Computed values

Formula & Symmetry & Case & Theory & Remark & Result \\
\hline
stack of two antiparallel GeI$_{2}$ monolayers slipping from the AbC AcB to the AbC BaC stacking sequence & - & sites labeled bottom to top, uppercase for anions and lowercase for cations & r2SCAN+rVV10 & not checked against measurements & 2D elastic constant C11 of one layer 28.7 N/m; 2D elastic constant C12 of one layer 6.8 N/m \\
CNb & Fm$\bar{3}$m, No. 225 & [110] tensile deformation with full transverse and shear relaxation & r2SCAN & - & true tensile stress (at 1% tensile strain) 4.83 GPa; true tensile stress (at 2.5% tensile strain) 11.8 GPa; true tensile stress (at 5% tensile strain) 21.7 GPa; true tensile stress (at 7.5% tensile strain) 30.0 GPa \\
reaction Ru(Me-amd)2(CO)2* → Ru(CH3NC(CH3)NCH2)(Me-amd)(CO)2* + H* on Ru(0001) precovered with 3.8 NH per nm² & - & 1.59 nm² cell, Me-amd: N,N'-dimethylacetamidinate & r2SCAN+rVV10//rev-vdW-DF2 & the same calculation in rev-vdW-DF2 missed its lab check on clean surfaces' barriers; the clean surface was searched harder than the layer & energy of the transition state less that on the clean surface, both relative to the gas 1.14 eV \\
gallium at the Σ9 (114)[1$\bar{1}$0] symmetric tilt grain boundary in bcc molybdenum & - & 0.84 nm² per solute atom & PBEsol & only its sign in r2SCAN was checked against measurements & Rice-Wang change in the work of separation per solute atom (negative if embrittling) (solute at its most stable site on either fracture surface) -1.13 eV \\
polar orthorhombic HfO$_{2}$ & Pca2$_{1}$, No. 29 & nitrogen atom occupying an oxygen lattice site, on O bonded to 3 Hf at 2.10 Å on average, magnetization 0 μB per cell at charge +3 and 1 μB per cell at charge +2 & r2SCAN + one-dimensional multiphonon theory with HSE06 coupling & it has rearranged away from the named sites; the carrier changes its orbital on the way; one vibration describes it poorly; from an extrapolated curve; near or past the s-wave limit, so it only shows fast capture; such values missed their lab check badly, and real capture can be far faster & direct multiphonon capture cross-section at 300 K (electron capture at charge +3) 5.2e-13 cm² \\
B$_{2}$Ta & P6/mmm, No. 191 & chlorine interstitial defect, P_Cl$_{2}$ = 1 bar, solid solution only, compounds not considered & r2SCAN+rVV10 on rescaled r2SCAN geometries & not checked against measurements; the real crystal is probably full of vacancies, unlike this ideal one; the small cell strains the interstitial, raising its energy & log10 of the solubility in Cl atoms per host atom (100 °C) -154.9; log10 of the solubility in Cl atoms per host atom (400 °C) -88.1; log10 of the solubility in Cl atoms per host atom (800 °C) -57.2 \\
gaseous SbI2 & - & name: antimony diiodide & binary-encounter-Bethe (BEB) theory on Hartree-Fock orbitals with an ωB97M-V threshold & this method missed its lab check & peak total electron-impact ionization cross section 15.3 Å² \\
a-SiO$_{2}$ with free OH at 1.4 per nm² & - & ligand transfer O* + GeF4 → O-GeF3* + F*, which hands F to a top Si atom (originally bonded to 4 O), 1.45 nm^2 surface supercell & r2SCAN+rVV10 & one patch of a glass that a learned potential made; the site is in a strained three-membered ring; the surface is metastable, as it has a lower form & length of the new F-Si bond in the product 1.61 Å; length of the new Ge-O bond in the product 1.70 Å \\
monoclinic Ga$_{2}$O$_{3}$ & - & oxygen vacancy paired with a lithium atom occupying a gallium lattice site, Ga site with 4 O neighbours at a mean 1.84 Å and O site with 3 Ga neighbours at a mean 1.91 Å, magnetic moment 2 μ_B at q = +2 and 1 μ_B at q = +1 & HISS & the host also self-traps holes; such barriers missed their lab check, and real ones can be far lower & classical capture barrier from the configuration-coordinate curves (hole capture at charge +1) 0.00 eV; Marcus capture barrier (hole capture at charge +1) 0.01 eV \\
zinc-blende GaP & - & hydrogen interstitial defect paired with an oxygen atom occupying a phosphorus lattice site, charge +1, spin 1/2, about Cs symmetry, nucleus: Ga with 4 P at 2.36 Å, 3.74 Å from the atom with the most spin & HSE06 & this charge is never the stable one & net spin on the atom (in its Voronoi cell) 0.019 electrons; net s spin on the atom (in its PAW sphere) 0.005 electrons; net p spin on the atom (in its PAW sphere) 0.009 electrons; net d spin on the atom (in its PAW sphere) 0.004 electrons \\
Nb at the Σ5 (310)[001] symmetric tilt grain boundary in fcc Cu & - & substituting for Cu 3.3 Å from the boundary plane, one solute atom per 0.81 nm² & r2SCAN & this method missed its lab check & segregation energy from a substitutional site in bulk Cu (negative if bound) -0.18 eV \\
GaN(10$\bar{1}$0) with all Ga on-top sites singly occupied by NH$_{2}$ and all N on-top sites by H & - & band of the bend of NH bonded to three Ga (the lower in wavenumber of 2 such; one mode per cell) at the reacting site before the step N-H* + SiMe3(NMe2) → N-SiMe3* + HNMe2, supercell cross-section 1.0 nm² & r2SCAN+rVV10 & - & harmonic wavenumber 992 cm-1; harmonic wavenumber with D in place of H 756 cm-1 \\
a-GaZnO (Ga:Zn = 5:1) & - & Ga atom (bonded to 5 O; 2.77 Å from the defect) at an O vacancy holding two H (charge +2; as one H on metal and a hydroxyl; the missing O was bonded to 3 Ga; nearest metals Ga at 1.8 Å, Ga at 1.8 Å, Ga at 2.5 Å, Ga at 3.3 Å and Ga at 3.4 Å) & r2SCAN & such values missed their lab check; a learned potential made the glass & quadrupole coupling C_Q of ⁷¹Ga 22.4 MHz; field-gradient asymmetry η 0.65 \\
clean (111) surface of iridium & - & band of the bend of CH bonded to two C and Ru (the 6th highest in wavenumber of 6 such; 3 modes per cell) at the reacting site after the step RuCp2 → Ru(C5H5)* + C5H5*, supercell cross-section 1.0 nm² & rev-vdW-DF2 & such values missed their lab check in r2SCAN+rVV10; the product may have lower forms & harmonic wavenumber (intensity-weighted mean) 777 cm-1 \\
InSb-I & - & lithium atom occupying an indium lattice site & r2SCAN+rVV10 with HSE06 band edges & a further charge may be stable; this method missed its lab check & highest stable charge 0.00 e; lowest stable charge -2 e \\
C & Fd$\bar{3}$m, No. 227 & germanium–vacancy pair, charge 0, spin 1, about D3d symmetry, nucleus: C with 4 C at 1.53 to 1.55 Å, 2.44 Å from the atom with the most spin, mean of 12 alike & HSE06 & - & isotropic ¹³C hyperfine coupling a 4.70 MHz; axial ¹³C hyperfine coupling b (A∥ = a + 2b) 1.29 MHz; net spin on the atom (in its Voronoi cell) 0.017 electrons; net s spin on the atom (in its PAW sphere) 0.002 electrons; net p spin on the atom (in its PAW sphere) 0.012 electrons \\